First-principles data

At the DFT-HSE06 level, AcGaO₃ (#167) shows a calculated least direct gap of 5.04 eV, a calculated band gap with spin-orbit coupling of 4.89 eV, a density of 9.35 g/cm³ and an energy above competing phases of -10 meV/atom.

According to DFT-HSE06, ScGaO₃ (#194) has a calculated least direct gap of 4.82 eV.

According to DFT-HSE06, Ra2P2S6 (R-3m) has a calculated least direct gap of 3.35 eV.

At the DFT-HSE06 level, CaCu4S3 (R-3m) shows a calculated least direct gap of 1.32 eV.

According to DFT-HSE06, MgZn₅O₆ (#31) has a calculated least direct gap of 2.92 eV, a density of 4.96 g/cm³ and an energy above competing phases of 36 meV/atom.

According to DFT-HSE06, NiV₄S₈ (#12) has a calculated least direct gap of 1.21 eV.

At the DFT-HSE06 level, BiCmV₆O₁₈ (#1) shows a calculated least direct gap of 4.02 eV.

At the DFT-HSE06 level, PbLa₆O₄(PO₄)₄ (#2) shows a calculated least direct gap of 5.81 eV, a density of 5.61 g/cm³ and an energy above competing phases of 33 meV/atom.